{"compound": "W2SO9", "space_group": "Cmmm", "method": "SCAN", "remark": "doubtful", "average DOS within approximately ±0.4 eV of the Fermi level [states/eV per atom]": 0.123}
{"compound": "WMo2ReS8", "space_group": "P-6m2", "method": "revTPSS", "average DOS within approximately ±0.4 eV of the Fermi level [states/eV per atom]": 0.249}
{"compound": "NbO8Ti2W", "space_group": "Pm", "method": "rSCAN", "average DOS within approximately ±0.4 eV of the Fermi level [states/eV per atom]": 0.409}
{"compound": "MgMnN3Zn", "space_group": "Cc", "system": "no spin", "method": "DFT (PBE)", "remark": "doubtful", "average DOS within approximately ±0.4 eV of the Fermi level [states/eV per atom]": 0.599}
{"compound": "Al2B6Ru", "space_group": "R-3m", "system": "R-3m order with 58% unlike pairs", "method": "DFT (PBE)", "average DOS within approximately ±0.4 eV of the Fermi level [states/eV per atom]": 0.317, "E − E(R-3m order, 67% unlike pairs) [meV atom⁻¹]": 16.39}
{"compound": "CuO2Zn", "space_group": "P3m1", "system": "+1.12% shear strain between [1-100] and [0001]", "method": "DFT (PBEsol)", "average DOS within approximately ±0.4 eV of the Fermi level [states/eV per atom]": 0.697, "E_strained − E_unstrained [meV atom⁻¹]": 0.091, "shearing stress [GPa]": 0.234}
{"compound": "NiPd4Pt3Si8", "space_group": "Pm", "method": "DFT (PBE)", "average DOS within approximately ±0.4 eV of the Fermi level [states/eV per atom]": 0.259}
{"compound": "GePt4Si", "space_group": "Pmc21", "system": "on the lattice of Ni4GeSi", "method": "DFT (PBEsol)", "average DOS within approximately ±0.4 eV of the Fermi level [states/eV per atom]": 0.286}